KNaBiNbO6 (space group F-43m) by PBEsol (remark: doubtful: the cell and its end members may not have kept one structure) → enthalpy of mixing ΔH_mix from the Fm-3m end members K2BiNbO6 and Na2BiNbO6 1.486 meV/atom